crystal	space group	method	result
La4In3Sn	Pmm2	r²SCAN	electron occupation of the 5d subshell per lanthanum atom 2.0; occupied La 5d band center relative to the Fermi level -1.34 eV; electron occupation of the 4f subshell per lanthanum atom 0.1; occupied La 4f band center relative to the Fermi level -0.96 eV; electron occupation of the 5s subshell per indium atom 1.1; occupied In 5s band center relative to the Fermi level -5.18 eV
Rb2VPoSe2	C2/m, #12	HSE06	theoretical smallest direct band-gap energy Eg,dir 1.81 eV; theoretical band gap including spin-orbit coupling 1.59 eV
LaMn2Si	R3m	r²SCAN	elastic modulus c11 147 GPa; elastic modulus c12 28.9 GPa; elastic modulus c13 32.2 GPa; elastic modulus c33 123 GPa; elastic modulus c44 49.1 GPa; elastic modulus c14 11.7 GPa
C6H15ClN2O	P21, #4	r²SCAN+rVV10	electron occupation of the 2p subshell per nitrogen atom 4.0; centroid of the occupied N 2p PDOS (E_VBM = 0) -6.13 eV; electron occupation of the 3p subshell per chlorine atom 5.7; centroid of the occupied Cl 3p PDOS (E_VBM = 0) -0.49 eV